Calculated properties

Q: What does DFT (PBE) give for PdAu [R-3m]?
A: The unit cell dimension a is 2.875 Å and the lattice constant c is 13.92 Å.

Task: estimate the DFT (r2SCAN) result for YScInN3 [Imm2].
Answer: unit cell dimension a 3.327 Å, unit-cell edge length b 4.728 Å and lattice constant c 9.892 Å